Computed values

| Crystal | Symmetry | Case | experiment | Method | Remark | Result |
|---|---|---|---|---|---|---|
| Mg2GeSnN4 | Pc | - | - | PBE | - | density 4.664 g/cm³; mean distance to the nearest neighbour 1.983 Å; lattice constant a 5.383 Å; lattice constant b 6.819 Å; lattice constant c 5.743 Å; β of the conventional cell 90.02 ° |
| InGaScSb3 | I4mm, no. 107 | Zr(In) center, substituted fraction x = 1/5 | - | LDA | - | density of states within about 0.4 eV of the Fermi level 0.411 states/eV per atom |
| rock-salt TiC | Fm-3m, no. 225 | (110) slab, 15.3 Å thick | TiC (Fm-3m): mean surface energy = 1.19 J/m² (polycrystal) | PET-OMat-S (machine-learned potential) | - | surface energy 3.35 J/m² |
| Mo3FeCo2B3 | Amm2, no. 38 | - | - | MACE-MPA-0 (machine-learned potential) | - | transverse speed of sound in a polycrystal 3.739 km/s; elastic Debye temperature 575.6 K |
| ordered Sb2Se0.5Te2.5 | Cm, no. 8 | (010) slab, 8.5 Å thick | - | PBE | - | surface energy 0.21 J/m² |
| InGaAlAs3 | Imm2, no. 44 | (010) slab, 8.2 Å thick | - | HSE06@PBE | - | calculated smallest direct gap 1.869 eV |
| ordered Fe2Sb0.5As0.5 | P4mm, no. 99 | Sb(As)^{0} center, 24-atom host supercell | - | PBEsol | doubtful | net spin moment of the cell 29.41 μB |
| ilmenite-type MgSiO3 | - | (11-20) slab, 9.4 Å thick | - | LDA | - | electron affinity 3.26 eV |